Q: What does r2SCAN meta-GGA give for cubic double perovskite Ba2CaMoO6?
A: The formation energy is -2.9 eV per atom.

Q: What does r2SCAN meta-GGA give for CeTiGe (space group I4/mmm, #139)?
A: The formation energy is -0.7 eV per atom.

Task: estimate the r2SCAN meta-GGA result for Pb2SnF6 (space group P31m, #157).
Answer: formation energy -2.5 eV per atom

Q: What does r2SCAN meta-GGA give for β-vanadia (space group P21/m, #11)?
A: The formation energy is -2.5 eV per atom.
Experiment gives V2O5 (Pmmn) a formation enthalpy of -1551.3 kJ/mol, or -2.2969 eV/atom (298 K).

Task: estimate the r2SCAN meta-GGA result for ScPt4Al (space group I4/mmm, #139).
Answer: formation energy -1.1 eV per atom

Q: What does r2SCAN meta-GGA give for scheelite-type calcium chromate(VI)?
A: The formation energy is -2.5 eV per atom.
In the lab, CaCrO4 (I41/amd) shows a formation enthalpy of -1379 kJ/mol, or -2.382 eV/atom (298.15 K).

Q: What does r2SCAN meta-GGA give for CaLu2Ag2S5 (space group Cm, #8)?
A: The formation energy is -1.7 eV per atom.

Task: estimate the DFT (PBE) result for NiBe2B2 (space group Pmmn, #59).
Answer: formation energy 0.1 eV per atom

Task: estimate the r2SCAN meta-GGA result for RbTiF4 (space group Cmcm).
Answer: formation energy -3.5 eV per atom

Task: estimate the r2SCAN meta-GGA result for ZnCoS2 (space group P3m1, #156).
Answer: formation energy -0.7 eV per atom

Q: What does r²SCAN+rVV10 give for thallium cobalt trichloride (TlCoCl3) (space group P63/mmc, #194)?
A: The formation energy is -1.1 eV per atom.

Task: estimate the r²SCAN+rVV10 result for PdSnS2 (space group C2/c, #15).
Answer: formation energy -0.4 eV per atom

Task: estimate the r²SCAN+U result for CuCo3O4 (space group Cmce).
Answer: formation energy -1.1 eV per atom

Task: estimate the r²SCAN+rVV10 result for Eu3Be3AsP2 (space group P-62m).
Answer: formation energy -1.0 eV per atom

Task: estimate the r²SCAN+rVV10 result for K2OsCOBr5 (space group Pnma, #62).
Answer: formation energy -1.1 eV per atom

Q: What does r2SCAN meta-GGA give for BaPdPb6 (space group I4/m, #87)?
A: The formation energy is -0.3 eV per atom.